Simulation summary

Na₃LuCl₆ (sodium lutetium chloride) (R3̄) by PET-OMAD-S (machine-learned potential) => elastic tensor component C44 12.55 GPa, Voigt-Reuss-Hill Poisson ratio ν_VRH 0.316, v_L (polycrystal) 3.620 km s⁻¹, shear sound speed (polycrystalline) 1.878 km s⁻¹, Debye temperature from elastic constants 212.2 K
Zn₂SnGeAs₄ (I4̄) by DFT (PBEsol) => elastic tensor component C44 46.29 GPa, Voigt-Reuss-Hill Poisson ratio ν_VRH 0.267, v_L (polycrystal) 4.519 km s⁻¹, shear sound speed (polycrystalline) 2.546 km s⁻¹, Debye temperature from elastic constants 293.7 K